Calculations on a metal with a share of the trapped electrons at interstitial H (charge -1; with two electrons trapped on metals) in amorphous In-Ga-Zn-O (In:Ga:Zn = 1:3:6) with HSE06 on r2SCAN geometries (remark: such values missed their lab check; a learned potential made the glass; some sites may ionize in a larger cell; most sites include a lasting rearrangement of the glass; most sites are probably less stable than at charge +1) yield a size of the quadrupole coupling C_Q of ⁶⁷Zn (mean over 29 sites where that is Zn) of 21.5 MHz, a size of the quadrupole coupling C_Q of ⁶⁷Zn (lowest of 29 sites where that is Zn) of 7.4 MHz, a size of the quadrupole coupling C_Q of ⁶⁷Zn (highest of 29 sites where that is Zn) of 42.4 MHz and a scatter (1σ) of the size of the quadrupole coupling C_Q of ⁶⁷Zn (over 29 sites where that is Zn) of 7.9 MHz.
Calculations on the nearest metal to an H on metal at an O vacancy holding two H (charge 0) in amorphous In-Ga-Zn-O (In:Ga:Zn = 2:1:1) with r²SCAN (remark: such values missed their lab check; a learned potential made the glass) yield a size of the quadrupole coupling C_Q of ⁶⁷Zn (mean over 4 sites where that is Zn) of 22.6 MHz, a size of the quadrupole coupling C_Q of ⁶⁷Zn (lowest of 4 sites where that is Zn) of 18.1 MHz, a size of the quadrupole coupling C_Q of ⁶⁷Zn (highest of 4 sites where that is Zn) of 31.7 MHz and a scatter (1σ) of the size of the quadrupole coupling C_Q of ⁶⁷Zn (over 4 sites where that is Zn) of 6.2 MHz.